First-principles data

1. Cu2InGaSe2Te2 [C2], -1.5% biaxial strain in the (001) plane: PET-OMAD-S (machine-learned potential) energy relative to the unstrained cell 3.373 meV/atom, mean in-plane stress, positive in tension -1.440 GPa
2. Rh3Ag2Sb [P-3m1], +1.2% biaxial strain in the (0001) plane: r2SCAN strain normal to the (0001) plane -0.807 %